Calculated properties

compound & system & theory & remark & result \\
\hline
bare W(110) & reaction Hf(OtBu)4 → Hf(OtBu)3* + OtBu* (Hf(OtBu)4 = tetrakis(tert-butoxo)hafnium) at a full inhibitor layer of pyridine (bound by pyridine → C5H4N* + ½ H2; 4.7 per nm²), less one molecule per cell,, 1.48 nm² cell & optB88-vdW//r2SCAN+rVV10 & not checked against measurements; from a constrained structure, not a true saddle; the inhibitors move aside, over an unknown barrier & transition-state energy relative to the separated reactants 2.50 eV; activation barrier relative to the adsorbed state 3.87 eV; ΔETS = ETS(with inhibitor) − ETS(without inhibitor), best site on each surface 4.92 eV \\
methylated amorphous SiO2 with 2.8 Si-CH3/nm² and 1.4 OH/nm² (model of SiOCH) & reaction O-H* + Ru(C6H6)(chd) → O-Ru(C6H6)(chd·H)* (Ru(C6H6)(chd) = (benzene)(1,3-cyclohexadiene)ruthenium) at a full inhibitor layer of acetic acid (bound by AcOH + OH* → C2H3O2* + H2O; 0.7 per nm²), in-plane cell area 1.45 nm² & r2SCAN+rVV10 & not checked against measurements; a spectator ligand has slipped on or left its metal; from a constrained structure, not a true saddle; one patch of a glass that a learned potential made; the slab may have a lower form & transition-state energy relative to the separated reactants 1.55 eV; activation barrier relative to the adsorbed state 2.15 eV; ΔETS = ETS(with inhibitor) − ETS(without inhibitor), best site on each surface 1.35 eV \\
clean (100)-oriented TiN surface & reaction [C4H4N]* + Ru(tmm)(CO)3 → [C4H4N]Ru(tmm)(CO)2* + CO (Ru(tmm)(CO)3 = tricarbonyl(trimethylenemethane)ruthenium) at a full inhibitor layer of pyrrole (bound by pyrrole → C4H4N* + ½ H2; 3.9 per nm²), in-plane cell area 1.78 nm² & rev-vdW-DF2//r2SCAN+rVV10 & not checked against measurements; a higher saddle may lie on the way; from a constrained structure, not a true saddle & transition-state energy relative to the separated reactants 1.76 eV \\
Mo(110) (clean surface) & reaction Mo(C6H6)2 → C12H11Mo* + H* (by C-H scission) at a full inhibitor layer of bis(dimethylamino)dimethylsilane (bound by SiMe2(NMe2)2 → SiC6H17N2* + ½ H2; 2.0 per nm²), in-plane cell area 1.54 nm² & optB88-vdW//r2SCAN+rVV10 & not checked against measurements; a structure isn't fully relaxed; an unconfirmed saddle; the inhibitors move aside, over an unknown barrier & transition-state energy relative to the separated reactants 1.25 eV; ΔETS = ETS(with inhibitor) − ETS(without inhibitor), best site on each surface 3.88 eV \\